triclinic LiI2Br (P1, #1) was studied in r²SCAN+rVV10, where its effective mass of holes at an angle of 5° to [110] equals 0.99 m₀ and its effective mass of holes at an angle of 5° to [1−10] equals 1.2 m₀.
Within r²SCAN+rVV10, monoclinic InSb3S6 (P2_1/m, #11) is found to have an effective mass of holes in the b direction of 0.82 m₀, a mh* (4° from a) of 1.0 m₀ and a hole effective mass at 4° from the c* axis of 4.8 m₀.
Within r²SCAN+rVV10, orthorhombic Cs2Bi2MnS5 (Pnma, #62) is found to have an effective mass of holes in the b direction of 3.8 m₀ and a c-axis hole effective mass of 6.4 m₀.
Within r²SCAN+U, trigonal Ra3Ta2VO9 (P-3m1, #164) is found to have a m* of holes parallel to the (001) plane of 2.1 m₀ and a c-axis hole effective mass of 44 m₀.
Cs2PtH4 (P42/mnm) was studied in r²SCAN, where its m* of holes parallel to the (001) plane equals 24 m₀ and its c-axis hole effective mass equals 11 m₀.
MnSb2O6Te (C2/c) was studied in r²SCAN+U, where its effective mass of holes in the b direction equals 6.3 m₀.
Within r²SCAN+rVV10, EuAt2 (P-3m1) is found to have a m* of holes parallel to the (001) plane of 11 m₀.
Within r²SCAN+rVV10, tetragonal BaMgBiF (P4/nmm, #129) is found to have a m* of holes parallel to the (001) plane of 0.36 m₀.
tetragonal Sr2AlO3Cl (P4/nmm, #129) was studied in r²SCAN, where its m* of holes parallel to the (001) plane equals 0.94 m₀.
Within r²SCAN, Lu2WO6 (P212121) is found to have an effective mass of holes in the b direction of 12 m₀, an a-axis hole mass mh,a of 12 m₀ and a c-axis hole effective mass of 13 m₀.
monoclinic GeSbSe (C2/m, #12) was studied in r²SCAN+rVV10, where its effective mass of holes in the b direction equals 0.10 m₀, its effective hole mass along a direction tilted 17° from the c axis equals 0.95 m₀ and its mh at 17° to the (100) plane normal equals 1.8 m₀.
trigonal LaAl(PO4)2 (P-3, #147) was studied in r²SCAN, where its m* of holes parallel to the (001) plane equals 3.5 m₀ and its c-axis hole effective mass equals 2.6 m₀.